Computed values

compound & space group & theory & interfacial adhesion work W$_{adh}$ with Pd(001) at the r²SCAN+rVV10 level [J/m^2] \\
\hline
alpha-WO$_3$ & P4/nmm & r2SCAN+rVV10 & 0.83 \\